Simulation summary

According to r2SCAN meta-GGA, an arsenic dopant on an oxygen site in β-Ga2O3 (O site (CN = 3, incl. 2 Ga_tet), net charge +1) has a shortest As–O interatomic distance of 1.94 angstrom, a radial force constant of the shortest As–O pair of 8.0 eV/Å², a d_As–Ga (3 nearest Ga) of 2.28 angstrom and a spring constant along the As–Ga axis for each of the 3 nearest Ga atoms of 13.0 eV/Å². According to HSE06 hybrid DFT, an arsenic dopant on an aluminum site in alpha-Al2O3 (No. 167) (charge state -2, As relaxed off-center) has an arsenic–oxygen separation (3 closest O atoms neighbouring As or its initial position) of 1.99 angstrom, an As–O stretching force constant for the 3 nearest O atoms among the neighbors of As and of its initial site of 7.2 eV/Å², a d(As–O) for the 4th–6th nearest O atoms among those neighbouring As or its original site of 2.78 angstrom and an As–O stretching force constant for the 4th to 6th nearest O among the neighbors of As and of its initial site of 1.7 eV/Å². At the HSE06 hybrid DFT level, As on In's site in ZnInGaO4 (R3m) (ordered model, neutral) shows a shortest As–O interatomic distance of 1.90 angstrom, a radial force constant of the shortest As–O pair of 6.8 eV/Å², an interatomic distance r(As–O) to the 2nd through 3rd closest O atoms of 1.92 angstrom, an As–O stretching force constant for the 2nd to 3rd nearest O atoms of 5.4 eV/Å², an As–O distance (4th to 5th nearest O atoms) of 2.49 angstrom and an As–O stretching force constant for the 4th to 5th nearest O atoms of -1.2 eV/Å². At the r2SCAN meta-GGA level, an arsenic dopant on a tin site in rutile SnO2 (net charge +1 e) shows a d_As–O (4 nearest O) of 1.88 angstrom, a spring constant along the As–O axis for each of the 4 nearest O atoms of 4.6 eV/Å², an As–O distance (5th to 6th nearest O atoms) of 1.89 angstrom and an As–O stretching force constant for the 5th to 6th nearest O atoms of 3.0 eV/Å². At the r2SCAN meta-GGA level, As on Hf's site in monoclinic HfO2 (P21/c) (charge -1) shows a d_As–O (2 nearest O) of 1.84 angstrom, a spring constant along the As–O axis for each of the 2 nearest O atoms of 9.9 eV/Å², an interatomic distance r(As–O) to the 3rd closest O atom of 1.88 angstrom, a k_stretch(As–O) for the 3rd nearest O of 8.3 eV/Å², a distance between As and its 4th closest O neighbour of 2.55 angstrom and an As–O stretching force constant for the 4th nearest O atom of -0.8 eV/Å².